Computed values

r2SCANh gives SrTeO3 [Pnnm] a magnetic moment of 0.0 μB per atom. r²SCAN gives LiCaCuSiS4 [P21/c] a magnetic moment of 0.0 μB per atom. HSE predicts that In2Ga2TeSe3Cl4 [P1] has a magnetic moment of 0.0 μB per atom. r²SCAN gives LiVAu6 [Fm-3m] a magnetic moment of 0.4 μB per atom. r²SCAN gives LiMgPt [F-43m] a magnetic moment of 0.0 μB per atom. r2SCAN+rVV10 predicts that BaNiC2 [P41] has a magnetic moment of 0.0 μB per atom. r²SCAN gives MoON [P-6m2] a magnetic moment of 0.0 μB per atom. r2SCAN+U predicts that LiFe2CrRh2O8 [P43212] has a magnetic moment of 0.5 μB per atom. r²SCAN predicts that YIn5N6 [P31m] has a magnetic moment of 0.0 μB per atom. r²SCAN gives Mo8B3 [P4] a magnetic moment of 0.0 μB per atom. r2SCAN+U predicts that Cs4Ni3O5(O2) [C2/m] (remark: the magnetic order is undecided) has a magnetic moment of 0.1 μB per atom. HSEsol predicts that RbLiMg5Zn2Te8 [Cm] has a magnetic moment of 0.0 μB per atom.